| Crystal | Space group | Theory | Alloy formation enthalpy from the I4/mmm parent compounds Nb8V and Nb8Zr [meV/atom] |
|---|---|---|---|
| monoclinic Nb16ZrV | No. 12 | GFN1-xTB (tight binding) | -24.91 |